According to DFT-r2SCAN, BaPd (space group Pm-3m, cubic) has a formation energy per atom of -0.51 eV/atom. According to DFT-r2SCAN, Ni3RhSe8 (space group R-3) has a formation energy per atom of -0.35 eV/atom. At the DFT-r2SCAN level, Ba3La4Ge13 (space group Cmcm, orthorhombic) shows a modulus of rigidity of 20 GPa and an E-modulus of 53 GPa. At the DFT-r2SCAN level, CsSrHf6N9 (space group C2, monoclinic) shows a net spin moment of 0.00 μB per atom. According to DFT-r2SCAN, PtGaSn (space group F-43m, cubic) has a K0 of 118 GPa. At the DFT-r2SCAN level, the (10-10) surface of Sc2Ti3B2C4 (space group P63/mmc) shows a WF of 3.64 eV. At the DFT-HSE06 level, Sr3Lu(BO3)3 (space group P63mc, hexagonal) shows a formation energy per atom of -3.01 eV/atom. At the HSEsol level, Ba16CuAl6NbSb8S40 (space group Cm, monoclinic) shows a theoretical energy band gap of 1.51 eV.